Computed values

gaseous Cr(C2Me2)(CO)4, name: (2-butyne)tetracarbonylchromium
functional: ωB97M-V//ωB97X-D3(BJ)
Cr(3d) character of the hole left by vertical ionisation: 60 %
C(2p) character of the hole left by vertical ionisation: 18 %
O(2p) character of the hole left by vertical ionisation: 17 %
root-mean-square radius of the orbital emptied on vertical ionisation: 1.7 angstrom